Calculated properties

With r²SCAN+rVV10 and r²SCAN, we obtain for Nb3SBr7 (space group P3m1) a 11 component of the elastic stiffness tensor in Voigt notation of 107 GPa, a 12 component of the elastic stiffness tensor in Voigt notation of 29.9 GPa, a 13 component of the elastic stiffness tensor in Voigt notation of 9.9 GPa, a 33 component of the elastic stiffness tensor in Voigt notation of 36.2 GPa, a 44 component of the elastic stiffness tensor in Voigt notation of 8.8 GPa and a 14 component of the elastic stiffness tensor in Voigt notation of 2.2 GPa.

Calculations on Sr2Al2SiO7 (space group P21) with DFT-r2SCAN yield a 46 component of the elastic stiffness tensor in Voigt notation of 0.7 GPa.

With DFT-r2SCAN, we obtain for CaY2HfO6 (space group R3) a 11 component of the elastic stiffness tensor in Voigt notation of 267 GPa, a 12 component of the elastic stiffness tensor in Voigt notation of 131 GPa, a 13 component of the elastic stiffness tensor in Voigt notation of 86.5 GPa, a 33 component of the elastic stiffness tensor in Voigt notation of 182 GPa, a 44 component of the elastic stiffness tensor in Voigt notation of 66.4 GPa and a 14 component of the elastic stiffness tensor in Voigt notation of 8.4 GPa.

With DFT-r2SCAN, we obtain for Lu3AlO6 (space group Cmc21) a 11 component of the elastic stiffness tensor in Voigt notation of 303 GPa, a 12 component of the elastic stiffness tensor in Voigt notation of 86.8 GPa, a 13 component of the elastic stiffness tensor in Voigt notation of 101 GPa, a 22 component of the elastic stiffness tensor in Voigt notation of 278 GPa, a 23 component of the elastic stiffness tensor in Voigt notation of 102 GPa and a 33 component of the elastic stiffness tensor in Voigt notation of 343 GPa.

Calculations on Ag3TaSe4 (space group P-43m) with r²SCAN+rVV10 and r²SCAN yield a 11 component of the elastic stiffness tensor in Voigt notation of 48.7 GPa, a 12 component of the elastic stiffness tensor in Voigt notation of 11.1 GPa and a 44 component of the elastic stiffness tensor in Voigt notation of 5.7 GPa.

With DFT-r2SCAN, we obtain for CuGe2P3 (space group Cc) a 11 component of the elastic stiffness tensor in Voigt notation of 185 GPa, a 12 component of the elastic stiffness tensor in Voigt notation of 50.1 GPa, a 13 component of the elastic stiffness tensor in Voigt notation of 39.8 GPa, a 22 component of the elastic stiffness tensor in Voigt notation of 182 GPa, a 23 component of the elastic stiffness tensor in Voigt notation of 40.1 GPa and a 33 component of the elastic stiffness tensor in Voigt notation of 188 GPa.

Calculations on SnGe3S4 (space group Pm) with r²SCAN+rVV10 and r²SCAN yield a 11 component of the elastic stiffness tensor in Voigt notation of 39.8 GPa, a 12 component of the elastic stiffness tensor in Voigt notation of 36.7 GPa, a 13 component of the elastic stiffness tensor in Voigt notation of 11.5 GPa, a 22 component of the elastic stiffness tensor in Voigt notation of 95.2 GPa, a 23 component of the elastic stiffness tensor in Voigt notation of 16.6 GPa and a 33 component of the elastic stiffness tensor in Voigt notation of 49.2 GPa.

With DFT-r2SCAN, we obtain for BeSiAsP (space group I212121) a 44 component of the elastic stiffness tensor in Voigt notation of 84.6 GPa, a 55 component of the elastic stiffness tensor in Voigt notation of 84.8 GPa and a 66 component of the elastic stiffness tensor in Voigt notation of 84.0 GPa.

Calculations on Ag2MgTiSe4 (space group I-4) with r²SCAN+rVV10 and r²SCAN yield a 16 component of the elastic stiffness tensor in Voigt notation of 0.4 GPa.

With r²SCAN+U and HSE06, we obtain for Sr2MnTiO5 (space group Ima2) a 11 component of the elastic stiffness tensor in Voigt notation of 201 GPa, a 12 component of the elastic stiffness tensor in Voigt notation of 104 GPa, a 13 component of the elastic stiffness tensor in Voigt notation of 91.1 GPa, a 22 component of the elastic stiffness tensor in Voigt notation of 186 GPa, a 23 component of the elastic stiffness tensor in Voigt notation of 58.5 GPa and a 33 component of the elastic stiffness tensor in Voigt notation of 205 GPa.

With DFT-r2SCAN, we obtain for BaAg2SiS4 (space group I222) a 11 component of the elastic stiffness tensor in Voigt notation of 107 GPa, a 12 component of the elastic stiffness tensor in Voigt notation of 45.8 GPa, a 13 component of the elastic stiffness tensor in Voigt notation of 38.2 GPa, a 22 component of the elastic stiffness tensor in Voigt notation of 47.7 GPa, a 23 component of the elastic stiffness tensor in Voigt notation of 30.0 GPa and a 33 component of the elastic stiffness tensor in Voigt notation of 59.1 GPa.

With r²SCAN+rVV10 and HSE06, we obtain for Mg3MnSe4 (space group Pmn21) a 44 component of the elastic stiffness tensor in Voigt notation of 14.3 GPa, a 55 component of the elastic stiffness tensor in Voigt notation of 14.4 GPa and a 66 component of the elastic stiffness tensor in Voigt notation of 15.3 GPa.

With r²SCAN+rVV10 and r²SCAN, we obtain for AgInGeTe4 (space group I-4) a 11 component of the elastic stiffness tensor in Voigt notation of 47.2 GPa, a 12 component of the elastic stiffness tensor in Voigt notation of 26.5 GPa, a 13 component of the elastic stiffness tensor in Voigt notation of 25.3 GPa, a 33 component of the elastic stiffness tensor in Voigt notation of 45.0 GPa, a 44 component of the elastic stiffness tensor in Voigt notation of 22.0 GPa and a 66 component of the elastic stiffness tensor in Voigt notation of 26.7 GPa.

Calculations on 4H-tin diselenide with r²SCAN+rVV10 and r²SCAN yield a 11 component of the elastic stiffness tensor in Voigt notation of 112 GPa, a 12 component of the elastic stiffness tensor in Voigt notation of 30.3 GPa, a 13 component of the elastic stiffness tensor in Voigt notation of 12.3 GPa, a 33 component of the elastic stiffness tensor in Voigt notation of 28.2 GPa and a 44 component of the elastic stiffness tensor in Voigt notation of 9.6 GPa.

Calculations on Na5MnO4 (space group Pmn21) with r²SCAN+U and HSE06 yield a 11 component of the elastic stiffness tensor in Voigt notation of 111 GPa, a 12 component of the elastic stiffness tensor in Voigt notation of 42.2 GPa, a 13 component of the elastic stiffness tensor in Voigt notation of 32.7 GPa, a 22 component of the elastic stiffness tensor in Voigt notation of 108 GPa, a 23 component of the elastic stiffness tensor in Voigt notation of 40.8 GPa and a 33 component of the elastic stiffness tensor in Voigt notation of 88.4 GPa.

Calculations on ZnGeAsP (space group Cc) with DFT-r2SCAN yield a 44 component of the elastic stiffness tensor in Voigt notation of 64.0 GPa, a 55 component of the elastic stiffness tensor in Voigt notation of 64.0 GPa, a 66 component of the elastic stiffness tensor in Voigt notation of 35.0 GPa, a 15 component of the elastic stiffness tensor in Voigt notation of -0.4 GPa, a 25 component of the elastic stiffness tensor in Voigt notation of 0.9 GPa and a 35 component of the elastic stiffness tensor in Voigt notation of -0.6 GPa.

With DFT-r2SCAN, we obtain for AuSiAs (space group C2) a 44 component of the elastic stiffness tensor in Voigt notation of 69.3 GPa, a 55 component of the elastic stiffness tensor in Voigt notation of 69.3 GPa, a 66 component of the elastic stiffness tensor in Voigt notation of 24.8 GPa, a 15 component of the elastic stiffness tensor in Voigt notation of -28.3 GPa, a 25 component of the elastic stiffness tensor in Voigt notation of -5.9 GPa and a 35 component of the elastic stiffness tensor in Voigt notation of -53.6 GPa.

With r²SCAN+rVV10 and r²SCAN, we obtain for BaSb (space group P-6m2) a 11 component of the elastic stiffness tensor in Voigt notation of 55.6 GPa, a 12 component of the elastic stiffness tensor in Voigt notation of 31.6 GPa, a 13 component of the elastic stiffness tensor in Voigt notation of 13.1 GPa, a 33 component of the elastic stiffness tensor in Voigt notation of 43.8 GPa and a 44 component of the elastic stiffness tensor in Voigt notation of 18.8 GPa.

Calculations on CoCr2Se3S (space group Cm) with r²SCAN and HSE06 yield a 11 component of the elastic stiffness tensor in Voigt notation of 105 GPa, a 12 component of the elastic stiffness tensor in Voigt notation of 27.2 GPa, a 13 component of the elastic stiffness tensor in Voigt notation of 39.5 GPa, a 22 component of the elastic stiffness tensor in Voigt notation of 145 GPa, a 23 component of the elastic stiffness tensor in Voigt notation of 53.8 GPa and a 33 component of the elastic stiffness tensor in Voigt notation of 130 GPa.

Calculations on Cu2ZnSiSeS3 (space group Cm) with DFT-r2SCAN yield a 11 component of the elastic stiffness tensor in Voigt notation of 146 GPa, a 12 component of the elastic stiffness tensor in Voigt notation of 43.1 GPa, a 13 component of the elastic stiffness tensor in Voigt notation of 67.7 GPa, a 22 component of the elastic stiffness tensor in Voigt notation of 137 GPa, a 23 component of the elastic stiffness tensor in Voigt notation of 68.6 GPa and a 33 component of the elastic stiffness tensor in Voigt notation of 113 GPa.

Calculations on ZrFeIrAl (space group F-43m) with DFT-r2SCAN yield a 11 component of the elastic stiffness tensor in Voigt notation of 357 GPa, a 12 component of the elastic stiffness tensor in Voigt notation of 131 GPa and a 44 component of the elastic stiffness tensor in Voigt notation of 120 GPa.

Calculations on KLaSiSe4 (space group P21) with r²SCAN+rVV10 and r²SCAN yield a 46 component of the elastic stiffness tensor in Voigt notation of -0.6 GPa.

Calculations on zinc sulfide (ZnS) (space group P63mc) with DFT-r2SCAN yield a 11 component of the elastic stiffness tensor in Voigt notation of 130 GPa, a 12 component of the elastic stiffness tensor in Voigt notation of 60.5 GPa, a 13 component of the elastic stiffness tensor in Voigt notation of 45.4 GPa, a 33 component of the elastic stiffness tensor in Voigt notation of 146 GPa and a 44 component of the elastic stiffness tensor in Voigt notation of 30.9 GPa.

Calculations on Sr2ZnBiSb (space group Cmc21) with r²SCAN+rVV10 and r²SCAN yield a 44 component of the elastic stiffness tensor in Voigt notation of 15.8 GPa, a 55 component of the elastic stiffness tensor in Voigt notation of 27.7 GPa and a 66 component of the elastic stiffness tensor in Voigt notation of 33.3 GPa.

Calculations on MgCdTe2 (space group Pm) with r²SCAN+rVV10 and r²SCAN yield a 46 component of the elastic stiffness tensor in Voigt notation of -2.3 GPa.

With DFT-r2SCAN, we obtain for Ca2MoO5 (space group C2) a 44 component of the elastic stiffness tensor in Voigt notation of 15.5 GPa, a 55 component of the elastic stiffness tensor in Voigt notation of 48.7 GPa, a 66 component of the elastic stiffness tensor in Voigt notation of 36.6 GPa, a 15 component of the elastic stiffness tensor in Voigt notation of -18.5 GPa, a 25 component of the elastic stiffness tensor in Voigt notation of 8.6 GPa and a 35 component of the elastic stiffness tensor in Voigt notation of -11.3 GPa.

With r²SCAN+rVV10 and r²SCAN, we obtain for Mg2CdSe3 (space group Cc) a 46 component of the elastic stiffness tensor in Voigt notation of -7.1 GPa.

Calculations on Sr2MgBi2 (space group Cmc21) with r²SCAN+rVV10 and r²SCAN yield a 11 component of the elastic stiffness tensor in Voigt notation of 75.2 GPa, a 12 component of the elastic stiffness tensor in Voigt notation of 24.8 GPa, a 13 component of the elastic stiffness tensor in Voigt notation of 22.9 GPa, a 22 component of the elastic stiffness tensor in Voigt notation of 56.2 GPa, a 23 component of the elastic stiffness tensor in Voigt notation of 21.4 GPa and a 33 component of the elastic stiffness tensor in Voigt notation of 31.5 GPa.

Calculations on CaGaO(BO3) (space group Ccc2) with DFT-r2SCAN yield a 11 component of the elastic stiffness tensor in Voigt notation of 107 GPa, a 12 component of the elastic stiffness tensor in Voigt notation of 80.7 GPa, a 13 component of the elastic stiffness tensor in Voigt notation of 60.1 GPa, a 22 component of the elastic stiffness tensor in Voigt notation of 125 GPa, a 23 component of the elastic stiffness tensor in Voigt notation of 56.5 GPa and a 33 component of the elastic stiffness tensor in Voigt notation of 178 GPa.

With DFT-r2SCAN, we obtain for TaNbO5 (space group Cc) a 46 component of the elastic stiffness tensor in Voigt notation of 11.6 GPa.

With DFT-r2SCAN, we obtain for YSiF7 (space group P21) a 46 component of the elastic stiffness tensor in Voigt notation of 3.9 GPa.

With DFT-r2SCAN, we obtain for InP3O9 (space group Cc) a 46 component of the elastic stiffness tensor in Voigt notation of 3.2 GPa.